First-principles data

formula, space group, system, functional, remark, result
m-HfO2, -, "Mo_Hf, charge 0, spin 1, about C1 symmetry, nucleus: Hf with 7 O at 2.04 to 2.25 Å, 3.41 Å from the atom with the most spin", r2SCAN on HSE06 geometries, -, ∫(ρ↑ − ρ↓) dV over the atom's Voronoi cell 0.005 electrons
Si, -, "Ge_Si–C_i pair, charge -1, spin 1/2, about Cs symmetry, nucleus: Si with 4 Si at 2.36 to 2.43 Å, 5.72 Å from the atom with the most spin", DD-PBE0 on HSE06 geometries, -, ∫(ρ↑ − ρ↓) dV over the atom's Voronoi cell 0.037 electrons
α-quartz SiO2, P3221, "Ge on Si's site next to P on Si's site, charge 0, spin 1/2, about C1 symmetry, nucleus: Si with 4 O at 1.60 to 1.62 Å, 3.19 Å from the atom with the most spin", HSE06 hybrid DFT, this charge is never the stable one, ∫(ρ↑ − ρ↓) dV over the atom's Voronoi cell 0.007 electrons; N_s↑ − N_s↓ in the atom's PAW sphere 0.003 electrons; p-projected spin magnetization within the atom's PAW sphere 0.004 electrons; d-projected spin magnetization within the atom's PAW sphere 0.001 electrons
4H-SiC, -, "Fe_i, 4H polytype, charge -1, spin 1/2, about C1 symmetry, nucleus: Si with 4 C at 1.88 to 2.00 Å and 1 Fe at 2.22 Å, 2.22 Å from the atom with the most spin", r2SCAN on HSE06 geometries, -, ∫(ρ↑ − ρ↓) dV over the atom's Voronoi cell 0.006 electrons